{"formula": "Pm3̄m LaCd(110) on top of F4̄3m CdTe(110)", "xc": "r2SCAN+rVV10", "d_min (film–substrate) [Å]": 2.89, "potential step due to the interface dipole [eV]": -0.923}
{"formula": "P6₃/mmc Nd(0001) on top of R3m InGaZnO₄(112̄0)", "xc": "r2SCAN+rVV10", "d_min (film–substrate) [Å]": 2.24, "potential step due to the interface dipole [eV]": -0.667}
{"formula": "Fm3̄m Rh(110) on top of F4̄3m CdTe(110)", "xc": "r2SCAN+rVV10", "d_min (film–substrate) [Å]": 2.63, "potential step due to the interface dipole [eV]": 0.265}
{"formula": "Fm3̄m Pt(100) on top of Pnnm FeAs₂(101)", "xc": "r2SCAN+rVV10", "d_min (film–substrate) [Å]": 2.34, "potential step due to the interface dipole [eV]": 0.952}